With HSE06 hybrid DFT, we obtain for In<sub>6</sub>CP<sub>2</sub> (space group P-1) a density of states within about 0.4 eV of the Fermi energy of 0.233 states/eV per atom.
Calculations on a neutral Sb vacancy defect in Hf<sub>3</sub>Zr<sub>3</sub>CoSb<sub>2</sub> (space group P-62m) (calculated in a cell of 27 atoms) with r2SCAN meta-GGA yield a density of states within about 0.4 eV of the Fermi energy of 0.885 states/eV per atom.
With MACE-MPA-0 (machine-learned potential), we obtain for a neutral Al vacancy defect (12-fold site) in PdAl<sub>6</sub>Ge<sub>2</sub> (space group P31m) (27-atom supercell, referenced to the pure elements) a formation energy of 0.2 eV.
Calculations on Cr<sub>2</sub>WMoN<sub>4</sub> (space group P3m1) with DFT (PBEsol) yield a density of states within about 0.4 eV of the Fermi energy of 0.598 states/eV per atom, an arithmetic mean of the Voigt and Reuss shear moduli of 234.7 GPa, an E<sub>Hill</sub> of 582.6 GPa, an elastic constant C<sub>11</sub> of 655.2 GPa, an elastic constant C<sub>12</sub> of 202.0 GPa and an elastic constant C<sub>13</sub> of 216.1 GPa.
Calculations on Al substituting for Ga (site 1 of 2) in Sr2AgGa3 (space group Fmmm) (1 in 18) with r2SCAN meta-GGA yield a density of states within about 0.4 eV of the Fermi energy of 0.549 states/eV per atom.
Calculations on YScAl2N4 (space group R3m) with DFT (PBEsol) (remark: doubtful: the gap is so narrow that the bands may be inverted) yield a reciprocal of the direction-averaged inverse hole effective mass of 0.413 m_0.
Calculations on the (0 0 1) TiCoAl surface (space group Cmcm) (film 10.0 angstroms in thickness) with optB86b-vdW yield a WF of 4.2 eV.
With HISS, we obtain for a neutral Ge vacancy defect in Yb<sub>2</sub>SnGe<sub>2</sub> (space group P4/mbm) (calculated in a cell of 30 atoms) (remark: doubtful) a density of states within about 0.4 eV of the Fermi energy of 0.317 states/eV per atom.
With vdW-DF-C09, we obtain for the (001) surface of Ti2Te (space group C2/m) (9.4 Å film) (remark: doubtful: it includes the strain energy of another functional's geometry) a specific surface energy of 0.7 J/m2.
With revTPSS, we obtain for a Ta substitutional on Pt in fluorite-type PtSn<sub>2</sub> (space group Fm-3m) (substituted fraction x = 1/8) a density of states within about 0.4 eV of the Fermi energy of 0.443 states/eV per atom.
Calculations on the (001) surface of TiPt2Zn2 (space group C2/m) (13.3 Å film) with BEEF-vdW yield a density of states within about 0.2 eV of the Fermi energy of 0.420 states/eV per atom.
With DFT-LDA, we obtain for YNpSb<sub>2</sub> (space group P4/mmm) (remark: doubtful: it includes the strain energy of another functional's geometry) an energy of mixing ΔE<sub>mix</sub> (reference states: NpSb and YSb, both in space group Fm-3m) of 5.053 meV/atom.